| compound | symmetry | functional | bulk modulus [GPa] |
|---|---|---|---|
| MoTa2VC3 (molybdenum tantalum vanadium carbide) | R3m, No. 160 | SevenNet-0 (machine-learned potential) | 182 |
| intermetallic FePt2Hg | P4/mmm, No. 123 | DFT-PBEsol | 193 |
| La2MgScNi4Ga4 | C2/m, No. 12 | DFT-r2SCAN | 91 |
| TiPtS2Se2 | P-3m1 | HSE06+D3(BJ) | 55 |
| NiPt3Si8 (nickel platinum silicide) | Pm-3m, No. 221 | DFT-HSE06 | 164 |
| intermetallic SrZnPt2Sn | I-4m2, No. 119 | DFT-PBEsol | 100 |
| Bi3SbTe4Br4 | Cm, No. 8 | HSE06+D3(BJ) | 23 |
| KRbCaZn2Se4 | Cm, No. 8 | SevenNet-l3i5+D3(BJ) (machine-learned potential) | 27 |